DFT results

At the SevenNet-0+D3(BJ) (machine-learned potential) level, BiSb3SeTe5 (space group Cm, #8) (biaxially strained by +0.8% in the (010) plane) shows a strain energy E_s of 0.691 meV/atom and a mean biaxial stress (tension positive) of 0.436 GPa.
According to GGA-PBEsol, zinc-blende GaSb (space group F-43m, #216) (+3% axial strain in the [111] direction) has a strain energy E_s of 7.186 meV/atom and a uniaxial stress (+ tensile, − compressive) of 2.710 GPa.
According to GGA-PBEsol, MgInAlO4 (space group R3m) (-0.8% biaxial strain in the (0001) plane) has a strain energy E_s of 1.444 meV/atom and a mean biaxial stress (tension positive) of -2.381 GPa.
According to SevenNet-0 (machine-learned potential), Be4HfTi3Si4 (space group P2/m) (+3% shear strain between [010] and [001]) has a strain energy E_s of 3.920 meV/atom and a shear stress component of 3.124 GPa.
At the PBEsol+D3(BJ) level, hexagonal MgCsCl3 (+1% (0001) biaxial strain, out-of-plane dimension fixed) shows a strain energy E_s of 0.524 meV/atom and a mean biaxial stress (tension positive) of 0.492 GPa.
At the PBE+D3(BJ) level, Hf2TiSe6 (hafnium titanium selenide) (space group P-3m1, #164) (biaxially strained by +0.8% in the (11-20) plane) shows a strain energy E_s of 0.664 meV/atom and a mean biaxial stress (tension positive) of 0.665 GPa.
According to PET-OMAD-S (machine-learned potential), A15 AlMo3 (space group Pm-3n, #223) (+2.4% (001) biaxial strain, out-of-plane dimension fixed) has a strain energy E_s of 28.14 meV/atom and a mean biaxial stress (tension positive) of 11.93 GPa.
According to GGA-PBEsol, ordered GeSe0.5Te0.5 (space group Cm, #8) (biaxially strained by -2% in the (010) plane) has a strain energy E_s of 6.673 meV/atom and a mean biaxial stress (tension positive) of -2.271 GPa.
At the GGA-PBEsol level, the La-Y-Pt-Bi compound LaY3Pt4Bi4 (space group Cm, #8) (biaxially strained by +2.4% in the (001) plane) shows a strain energy E_s of 13.62 meV/atom and a mean biaxial stress (tension positive) of 3.517 GPa.
At the PET-OMat-S (machine-learned potential) level, a 2D form of ZnIn2S4 (zinc indium sulfide) (+1.5% uniaxial strain along the shortest lattice vector) shows a strain energy E_s of 0.873 meV/atom and a σ_2D (uniaxial, tensile positive) of 1.089 N/m.
At the GGA-PBEsol level, a 2D form of ZrTe2 (zirconium telluride) (biaxial strain ε_∥ = +1.5%) (remark: doubtful) shows a strain energy E_s of 2.710 meV/atom.
According to SevenNet-0 (machine-learned potential), Pb7S4Se3 (space group R-3m, #166) (uniaxial ε_[11-20] = -3%, ε_⊥ = 0) has a strain energy E_s of 6.187 meV/atom and a uniaxial stress (+ tensile, − compressive) of -2.393 GPa.